Computed values

According to r2SCAN+rVV10, SiH(NMe2)3 adsorbed on fluorinated anatase TiO2(101), with 5.2 terminal F and 5.2 bridging F per nm² (coverage 0.86 per nm², intact) (remark: the gap nearly closes, so it's sensitive to the cell and method; at best metastable, as a reacted form is lower in r2SCAN+rVV10) has a shortest non-bonded adsorbate H to surface Ti distance of 3.34 Å, a largest Δd(Si-N) on adsorption of 0.028 Å and a largest Δd(Si-H) on adsorption of -0.019 Å.